Simulation summary

thortveitite-type Zn2V2O7, shear strain of +3.6% between the [010] and [100] directions by HSE06+BSE -> E_b (lowest direct exciton) 1.109 eV, E_X (lowest bright state) 2.932 eV, RI at 589 nm (incl. excitons) 2.229
Pd3In7 (No. 229), ε_[001] = +2.4%, uniaxial by DFT (PBEsol) (remark: doubtful) -> DOS within ~0.4 eV of E_F 0.291 states/eV per atom
La4ZnAg5 (Amm2) by PET-MAD-S 1.6 (machine-learned potential) -> formation energy per atom -0.30 eV atom⁻¹
SrMg2Rh4Si4 (I-42m), at 5 GPa by TM -> theoretical energy gap 0.00 eV